First-principles data

| compound | space group | case | method | remark | result |
|---|---|---|---|---|---|
| ZnO (zinc(II) oxide) | No. 62 | (001) surface, 10.4 Å film | PBEsol | - | surface energy 0.60 J/m2 |
| Ag3CuPd10Mo2 | No. 38 | - | EAM (force field) | - | volume 15.4 Å³/atom |
| stannite SnHgCu2Se4 | - | Be(Sn), 1 in 4 | PET-OMat-S (machine-learned potential) | - | substitution energy -0.09 eV |
| BiNbZr2 | No. 123 | - | PBEsol | - | volume 21.2 Å³/atom |
| SnGe2C2Si7 | No. 8 | - | PBEsol | - | energy of mixing from SnGe4Si7 and SnC4Si7 in the Cm structure 42.59 meV/atom |
| LaIr6Sn4 | P-6m2 | neutral Sn vacancy (9-fold site), 33-atom cell | r²SCAN | - | mean outward shift of the defect site's first shell of neighbours -0.362 Å; largest shift of a host atom 0.606 Å |
| FeZrHf2 | No. 36 | - | vdW-DF2 | doubtful: it includes the strain energy of another functional's geometry | energy of mixing from Zr3Fe and Hf3Fe in the Cmcm structure 9.175 meV/atom |
| K3RbAuBr2Cl | Pm | - | r²SCAN | - | calculated band gap 3.59 eV |
| SnO2 (stannic oxide) | No. 227 | (001) surface, 4.5 Å film | PBEsol | - | surface energy 0.92 J/m2 |
| VB3 (11-20) surface | No. 166 | 5.8 Å film | HSEsol | - | work function 4.92 eV |
| black elemental phosphorus | No. 64 | Bi(P), 1 in 24 | LDA | doubtful: it includes the strain energy of another functional's geometry | substitution energy 0.72 eV |
| BaAlSnH | - | (11-20) film, about 11 Å thick (on the ordered crystal's own axes), with F for the outermost H | PBEsol | - | ionization energy 3.88 eV |
| PdAg2O2 | No. 12 | - | mBEEF | doubtful: it includes the strain energy of another functional's geometry | formation energy -0.35 eV/atom |
| Mn2ZrB2 | No. 139 | B(i)^0, 25-atom cell, from the pure elements | r²SCAN | - | formation energy 1.53 eV |
| Ni2PtFe2Mn | No. 99 | - | PBEsol | not the ground state | lowest optical phonon at the zone centre (negative if imaginary) 83.60 cm⁻¹ |
| Zn8Ir (100) surface | No. 139 | 12.2 Å film | r²SCAN | doubtful | density of states within about 0.2 eV of the Fermi level 0.328 states/eV per atom |
| Cu2CaSrP2 | No. 164 | - | r²SCAN | - | calculated band gap 0.00 eV |
| Ta3Mo | Immm | neutral Ta vacancy (site 2 of 2), 36-atom cell, Ta-rich | PBEsol | - | formation energy 3.55 eV |
| MoWTa3 (001) surface | No. 12 | 11.1 Å film | HSE06 | doubtful: it includes the strain energy of another functional's geometry | surface energy 3.68 J/m2 |
| Ti6In2N | Fm-3m | (111) surface, 14.3 Å film | HSE06 | - | work function 4.57 eV |
| Si4CGe3 | No. 156 | - | LDA | - | density of states within about 0.4 eV of the Fermi level 0.115 states/eV per atom |
| NbTiSi2As2 | No. 99 | vanadium incorporated on the Ti sublattice, 1 in 4 | vdW-DF2 | - | density of states within about 0.4 eV of the Fermi level 0.306 states/eV per atom |
| Al6CuNi2Rh3 | No. 12 | - | r2SCAN+rVV10 | - | volume 12.7 Å³/atom |
| AlGaIn2S6 | No. 15 | Tl(Ga), 1 in 4 | r²SCAN | - | lattice constant a 11.59 Å; lattice constant b 15.71 Å; lattice constant c 6.042 Å; mean distance from the doped site to its 4 nearest neighbours 2.531 Å; change in volume per atom 2.147 % |
| CoCsC4O4 | No. 82 | V(Co)^0, 40-atom cell | GW (G₀W₀@r2SCAN) | - | calculated widest gap near the Fermi level 2.998 eV; calculated gap between filled and empty levels 2.414 eV |
| Y5BSe4 | No. 87 | - | HSE12s | - | density of states within about 0.4 eV of the Fermi level 0.290 states/eV per atom |
| Ga2AlIr6Ca6 | No. 71 | - | PBEsol | - | formation energy -0.54 eV/atom |
| Nb5WMo4 | P4/mmm | (101) surface, 9.4 Å film | r²SCAN | - | surface energy 3.23 J/m2 |
| LaCu2Sb2 | Cmme | - | PBEsol | - | density of states within about 0.4 eV of the Fermi level 0.304 states/eV per atom |
| NiBa2Si3 | No. 189 | Ga(Si) (site 1 of 2), 1 in 18 | PET-MAD-S 1.6 (machine-learned potential) | - | substitution energy 0.16 eV |
| In2Pt4LaCa (11-20) surface | No. 187 | 11.5 Å film | PBEsol | - | surface energy 1.13 J/m2 |
| BaPt2Sb2 | C2/m | (110) surface, 9.5 Å film | PBEsol | - | surface energy 0.70 J/m2 |